Calculated properties

NH3/Mo(110) by detailed balance with unit sticking on optB88-vdW//rev-vdW-DF2 (remark: the same calculation in rev-vdW-DF2 missed its lab check on binding energies) -> log10 of the desorption rate constant in s⁻¹ (200 °C) 4.3, log10 of the desorption rate constant in s⁻¹ (300 °C) 6.2, log10 of the desorption rate constant in s⁻¹ (400 °C) 7.5